At the DFT-r2SCAN level, ordered Ge-for-Cu substitution (1 per 16 Cu sites) in copper (Cu) (Fm3̄m) (neutral Cu₁₅Ge cell, space group Im-3m) (remark: good to about 1 Å³) shows a ΔV per Ge atom vs. the undoped host of 3.5 Å^3.